First-principles data

## cubic C2 La6 Si1 Sn1 in #225
HSE results
theoretical VBM–CBM gap: 0.0 eV

## orthorhombic Cd2 Hg1 Se4 Zn1 in #25
DD-r²SCANH results
theoretical VBM–CBM gap: 1.3 eV